β-RuP4 [P-1], substitutional oxygen on the phosphorus site (OP), atomic position 2i: 0.27, 0.43, 0.45
functional: r2SCAN with HSE06 band edges
(+1/0) donor level above the valence band: 1.07 eV
(+1/0) donor level below the conduction band: 0.85 eV
(0/-1) acceptor level above the valence band: 1.44 eV
(0/-1) acceptor level below the conduction band: 0.49 eV